Computed values

[rVV10] WMo2S2Se2Te2 (space group #156): volume = 22.5 Å³ per atom
[MS-B86bl] ZrTiAg8 (space group #12): volume = 17.5 Å³ per atom
[DFT (r2SCAN)] Ti2Pd2GaSb (space group #43): volume = 18.6 Å³ per atom
[r²SCAN+rVV10] Cu12In3Sn (space group #123): volume = 13.7 Å³ per atom
[DFT-PBEsol] FeCo2Ga4 (space group #139), +1.2% equibiaxial strain in (001): volume = 12.9 Å³ per atom
[DFT (LDA)] HfZr2Cu (space group #123): volume = 18.6 Å³ per atom
[MS0] Y2PbC (space group #194): volume = 22.9 Å³ per atom
[HISS] MnFe2Ni2Ir7 (space group #35) (remark: doubtful): volume = 13.6 Å³ per atom
[DFT-PBEsol] V2CrMn3 (space group #166): volume = 11.6 Å³ per atom
[DFT-PBEsol] CoNiSi4 (space group #59), -3% equibiaxial strain in (100): volume = 12.2 Å³ per atom
[rev-vdW-DF2] C2N2 (space group #61): volume = 16.3 Å³ per atom
[DFT-PBEsol] In2Al4PSb5 (space group #8), -2.4% equibiaxial strain in (001): volume = 28.4 Å³ per atom